Simulation summary

At the DFT-r2SCAN level, Nb2Pt9Rh (P4/mmm, No. 123) shows a Nb–Pt nearest-neighbor distance of 2.69 Å, a nearest-neighbour Pt–Pt distance of 2.77 Å and a Rh–Pt nearest-neighbor distance of 2.80 Å. According to DFT-r2SCAN, AmBO5Si (P3_1, No. 144) has a saturation magnetization of 0.79 T. At the r2SCAN+rVV10 level, I6SrTh (C2/c, No. 15) shows a Bader volume averaged over Sr sites of 20.3 Å³, a Bader volume averaged over Th sites of 22.9 Å³ and a Bader volume averaged over I sites of 54.5 Å³. At the DFT-r2SCAN level, YbPtZn (Pnma) shows an avg. Bader charge (Yb) of 1.43 e, an avg. Bader charge (Pt) of -1.59 e and an avg. Bader charge (Zn) of 0.16 e. According to DFT-r2SCAN, CdH6Li2Ru (Cm, No. 8) has a Bader volume averaged over Li sites of 3.9 Å³, a Bader volume averaged over Ru sites of 17.9 Å³, a Bader volume averaged over Cd sites of 25.6 Å³ and a Bader volume averaged over H sites of 11.8 Å³. At the DFT-r2SCAN level, AuBa2BiPd6 (R-3, No. 148) shows a rigidity modulus of 18.1 GPa, a Young's modulus of 50.5 GPa, a Poisson's ratio ν of 0.40, a mass density of 9.39 g cm⁻³, an incompressibility K of 83.0 GPa and an elastic anisotropy index Aᵁ of 2.4. At the r2SCAN+rVV10 shifted to the HSE06 gap level, C22H20CuN4O6 (P-1, No. 2) shows a refractive index n (λ → ∞) of 1.74, an electronic dielectric constant of 3.02, a refractive index at 589 nm of 1.78, a birefringence in the long-wavelength limit of 0.192, an optical birefringence at 589 nm of 0.206 and an Abbe's number of 27. At the DFT-r2SCAN level, EuHO12P4 (P-1, No. 2) shows a formation energy per atom of -2.40 eV per atom.